{"compound": "Si (silicon)", "system": "Bi_Si-Au_Si, charge -1, spin 1/2, about C1 symmetry, nucleus: Si with 4 Si at 2.36 to 2.37 Å, 3.81 Å from the atom with the most spin, mean of 2 alike", "method": "DFT-HSE06", "remark": "the isotropic part lacks core polarization", "smallest-magnitude principal value of the ²⁹Si hyperfine tensor [MHz]": -22.7, "intermediate-magnitude principal value of the ²⁹Si hyperfine tensor [MHz]": -23.5, "²⁹Si A-tensor eigenvalue of greatest magnitude [MHz]": -34.8}
{"compound": "4H-SiC", "space_group": "P63mc", "system": "Ir on Si's site, 4H polytype, charge -1, spin 1, on the hexagonal site of Si, about Cs symmetry, nucleus: Si with 4 C at 1.84 to 1.89 Å, 3.12 Å from the atom with the most spin", "method": "DFT-HSE06", "remark": "the ground state is unsure; the isotropic part lacks core polarization", "smallest-magnitude principal value of the ²⁹Si hyperfine tensor [MHz]": -10.3, "intermediate-magnitude principal value of the ²⁹Si hyperfine tensor [MHz]": -11.2, "²⁹Si A-tensor eigenvalue of greatest magnitude [MHz]": -13.2}